| Compound | Case | Method | Remark | Segregation energy from substitutional solution in bulk ruthenium (negative when the solute is bound) [eV] |
|---|---|---|---|---|
| P solute at the (20-21)[1-210] symmetrical tilt grain boundary in hcp Ru | Ru substitutional site, 2.2 Å off the boundary plane, 1 solute/0.72 nm² | DFT (r2SCAN) | this method missed its lab check | -0.31 |